DFT results

Q: What does optPBE-vdW give for Y2Ga in I4/mmm?
A: The E_f is -0.40 eV/atom.

Task: estimate the SevenNet-l3i5 (machine-learned potential) result for cubic AlLaO3 in No. 221.
Answer: E_f -3.31 eV/atom
As measured, AlLaO3 (perovskite, R-3c) has a formation enthalpy of -1801.6 kJ/mol (298 K).

Task: estimate the r2SCAN+D3(BJ)-ATM+SOC result for monoclinic BiSbSe3 in No. 10.
Answer: E_f -0.30 eV/atom

Q: What does AM05 give for tetragonal Cu2YGeSi in No. 107?
A: The E_f is -0.60 eV/atom.

Task: estimate the optB88-vdW result for orthorhombic Zn2SnBe2Se5 in No. 44.
Answer: E_f -0.64 eV/atom

Q: What does AM05 give for tetragonal PtHfZr in No. 129?
A: The E_f is -0.74 eV/atom.

Task: estimate the PET-OMat-S+D3(BJ) (machine-learned potential) result for Cu2ZnCl4 in P-42m.
Answer: E_f -0.88 eV/atom

Q: What does LAK give for TiPd2In in Fm-3m?
A: The E_f is -0.51 eV/atom.

Task: estimate the r²SCAN result for monoclinic Nb3SeS8 in No. 12 (remark: doubtful: it includes the strain energy of another functional's geometry).
Answer: E_f -0.77 eV/atom

Q: What does r2SCAN-L give for tetragonal Pt6TiZn in No. 123?
A: The E_f is -0.64 eV/atom.

Task: estimate the HSE06 result for V6IrAu in Pm-3.
Answer: E_f -0.32 eV/atom

Task: estimate the rSCAN result for trigonal K3H2F in No. 164.
Answer: E_f -1.15 eV/atom